Simulation summary

KLaHf2O6 in P4/mmm, no. 123, at 3 GPa | PBEsol | V/N 13.4 Å^3/atom
Sc2Bi2Te3 in R-3m, no. 166 | PBE+D3(BJ) | V/N 29.9 Å^3/atom
ScGaS3 in P3m1, no. 156, at 0.5 GPa | MACE-MPA-0+D3(BJ) (machine-learned potential) | V/N 20.8 Å^3/atom
Hf4Ti3N7 in C2/m | r2SCAN | V/N 10.8 Å^3/atom